DFT results

compound	symmetry	case	lab value	theory	remark	result
Al3As2Sb	P3m1, No. 156	-	-	DFT (PBEsol)	doubtful	static relative permittivity 12.5
NbTa5As2P4	P1, No. 1	-	-	PET-MAD-S 1.6 (machine-learned potential)	-	B0 170 GPa
LuRb3Br6	R-3, No. 148	-	-	HISS	-	Voigt–Reuss–Hill shear modulus 4.57 GPa; modulus of elasticity (Hill average) 12.16 GPa; elastic stiffness constant C11 21.82 GPa; elastic stiffness constant C12 11.41 GPa; elastic stiffness constant C13 7.66 GPa; elastic stiffness constant C33 14.78 GPa
Ti2PbCaO6	Pmm2, No. 25	-	-	DFT (PBEsol)	-	enthalpy of formation -2.82 eV atom⁻¹
Al2SrB2O7	R32, No. 155	in the unit cell of CaAl2B2O7	-	DFT-LDA	-	computed min. direct gap 4.814 eV
GaCo2Sc3	P4/mmm, No. 123	[001] axis strained uniaxially by -1.2%	-	PET-OMat-S (machine-learned potential)	-	lowest optical phonon frequency at Γ (imaginary shown as negative) 96.76 cm-1
AgV2	Fmmm, No. 69	-	-	HSE06 hybrid DFT	-	DOS within ~0.2 eV of EF 0.559 states/eV per atom; avg. Fermi velocity vF 3.876 10⁵ m/s
NiGaAs	F-43m	-	-	DFT (PBEsol)	-	DOS within ~0.2 eV of EF 0.329 states/eV per atom; avg. Fermi velocity vF 6.929 10⁵ m/s; Voigt–Reuss–Hill shear modulus 33.88 GPa; modulus of elasticity (Hill average) 93.08 GPa; elastic stiffness constant C11 161.9 GPa; elastic stiffness constant C12 103.2 GPa
KBa2ReO6	Fm-3m	-	-	DFT (PBEsol)	doubtful	reciprocal of the direction-averaged inverse hole effective mass 2.465 mₑ
RuCo3Y2P4	C222, No. 21	-	-	DFT (PBEsol)	-	magnetic moment per atom 0.12 μB per atom
Ta2MoO8	Cmm2	-	-	PET-OMat-S (machine-learned potential)	-	volume 14.1 Å³/atom
K2AsF5	I4mm, No. 107	-	-	DFT (PBEsol)	-	lowest optical phonon frequency at Γ (imaginary shown as negative) 54.16 cm-1; direction-averaged optical dielectric constant 2.194; n∞ (orientational average) 1.481; optical anisotropy Δn (ne − no) -0.060
Ga2Pt3Sr	P6/mmm, No. 191	-	-	HISS	-	B0 144 GPa
MgPbZnSe3	P3m1	-	-	r2SCAN meta-GGA	-	computed band gap Eg 1.37 eV
MnCoNiAl	F-43m	-	-	PET-OMat-S (machine-learned potential)	-	speed of sound (longitudinal, polycrystalline) 6.279 km s⁻¹; transverse elastic wave velocity in the polycrystal 3.406 km s⁻¹; θD from elastic constants 496.1 K
ZnCuNiMg	F-43m, No. 216	under 5 GPa	-	DFT (PBEsol)	-	DOS within ~0.2 eV of EF 0.398 states/eV per atom; avg. Fermi velocity vF 8.082 10⁵ m/s
Al3TaTi2	Pmmm, No. 47	-	-	DFT (PBEsol)	-	enthalpy of formation -0.36 eV atom⁻¹
NaO2F2	C2/m, No. 12	-	-	DFT (PBEsol)	without LO-TO splitting	highest Γ-point phonon frequency 1629 cm-1
CuNi3Fe2	P4/mmm, No. 123	-	-	r2SCAN meta-GGA	-	magnetic moment per atom 1.26 μB per atom
AlGaBP3	P3m1, No. 156	(0001) plane strained biaxially by +1.5%	-	r2SCAN meta-GGA	-	energy relative to the unstrained structure 5.087 meV/atom; average in-plane stress (tensile positive) 3.063 GPa
CuCd2	I4/mmm, No. 139	-	-	DFT (PBEsol)	-	lowest optical phonon frequency at Γ (imaginary shown as negative) 84.66 cm-1
Ag2MgGeSe4	I-4, No. 82	-	-	r²SCAN+D3(BJ)-ATM	-	computed band gap Eg 1.02 eV
V	Fd-3m, No. 227	-	V (bcc, Im-3m): resistivity 20 μΩ cm (298 K)	r2SCAN meta-GGA	doubtful	bulk resistivity at room temperature 108.3 μΩ cm
Cu2AgPt	P2/m, No. 10	-	-	DFT (PBEsol)	without LO-TO splitting	highest Γ-point phonon frequency 243 cm-1